DFT results

GeP (germanium phosphide), Si at the P position in a sheet, site fraction 1/18 by LDA -> E$_{vac}$ − E$_{CBM}$ 5.36 eV
KInTe$_{2}$ [I4/mcm, tetragonal], (100) surface, thickness t = 4.3 Å by MGGAC -> E$_{vac}$ − E$_{CBM}$ 3.09 eV
Sc$_{2}$S$_{3}$ (scandium(III) sulfide) [R$\bar{3}$c, rhombohedral], (10$\bar{1}$0) surface, thickness t = 7.4 Å by HSE06 -> E$_{vac}$ − E$_{CBM}$ 4.26 eV
ScTaCo$_{2}$Bi$_{2}$ [Pmn2$_{1}$, orthorhombic], (100) surface, thickness t = 8.6 Å by r2SCAN -> E$_{vac}$ − E$_{CBM}$ 3.91 eV
Sr$_{4}$CaS$_{5}$ [I4/mmm, tetragonal], (100) surface, thickness t = 8.4 Å by mBEEF -> E$_{vac}$ − E$_{CBM}$ 1.89 eV
Ga4TeSeS2, As atom occupying a Se lattice site in a sheet, 1 in every 4 substituted by HSEsol (remark: doubtful) -> E$_{vac}$ − E$_{CBM}$ 5.15 eV
YCuS$_{2}$ [P2$_{1}$2$_{1}$2$_{1}$, orthorhombic], (001) surface, thickness t = 18.5 Å by r2SCAN+D3(BJ)-ATM -> E$_{vac}$ − E$_{CBM}$ 4.29 eV
Cs$_{3}$IrF$_{6}$ [C2/m, monoclinic], (010) surface, thickness t = 9.6 Å by PBEsol -> E$_{vac}$ − E$_{CBM}$ 1.70 eV
Te$_{2}$As$_{2}$Se [R$\bar{3}$m, rhombohedral], freestanding sheet, layer count 2 by r2SCAN+D3(BJ) -> E$_{vac}$ − E$_{CBM}$ 4.06 eV
Cs$_{2}$K$_{2}$OsO$_{4}$ [C2/m, monoclinic], (010) surface, thickness t = 9.6 Å by HISS -> E$_{vac}$ − E$_{CBM}$ 1.97 eV
BaCaSn, (001) film, about 10 Å thick, with Sr for the outermost Ba by HSE06 -> E$_{vac}$ − E$_{CBM}$ 2.21 eV
CdSn$_{3}$Se$_{4}$ [R$\bar{3}$m, rhombohedral], (10$\bar{1}$0) surface, thickness t = 6.0 Å by WC -> E$_{vac}$ − E$_{CBM}$ 4.69 eV
Sc$_{3}$GaN$_{4}$ [C2/m, monoclinic], (010) surface, thickness t = 4.7 Å by PBEsol -> E$_{vac}$ − E$_{CBM}$ 3.23 eV
K$_{2}$CdSnS$_{4}$ [I$\bar{4}$, tetragonal], (100) surface, thickness t = 7.2 Å by LDA -> E$_{vac}$ − E$_{CBM}$ 3.69 eV
Sr2Bi2O2S3 [C2/m], (010) surface, 5.9 Å film by r2SCAN -> E$_{vac}$ − E$_{CBM}$ 3.52 eV
SrAg$_{2}$SeTe [P3m1, trigonal], (11$\bar{2}$0) surface, thickness t = 9.0 Å by HSE06 -> E$_{vac}$ − E$_{CBM}$ 3.07 eV